Calculated properties

formula	system	theory	remark	result
Se-doped 2H-MoS2 (P63/mmc) with 1% of S sites substituted (3.7×10²⁰ cm⁻³)	bulk layered structure, periodically repeated neutral impurities, r2SCAN+rVV10 lattice of the pure host, spin-orbit coupling not included	LAK on r2SCAN+rVV10 geometries	not checked against measurements	valence-band shift ΔEv relative to the undoped crystal, aligned at the host cores -0.001 eV; valence-band-edge spectral weight after doping 100 %; VBM weight on Se 0.3 %; host-core-aligned shift of the conduction band minimum (CBM) with doping -0.004 eV; conduction-band-edge spectral weight after doping 100 %; selenium character of the conduction band edge 0.4 %
2H-WS2 (P63/mmc) with Ti on 4.17% of the W sites (7.7×10²⁰ cm⁻³)	bulk layered crystal, periodic array of neutral dopants, at the undoped r2SCAN+rVV10 lattice, no spin-orbit coupling	r2SCAN on r2SCAN+rVV10 geometries	not checked against measurements; its carriers just fill a band of the ordered array, and might be free in a random alloy	valence-band shift ΔEv relative to the undoped crystal, aligned at the host cores 0.158 eV; valence-band-edge spectral weight after doping 89 %; VBM weight on Ti 5.6 %; host-core-aligned shift of the conduction band minimum (CBM) with doping 0.059 eV; conduction-band-edge spectral weight after doping 96 %; titanium character of the conduction band edge 0.9 %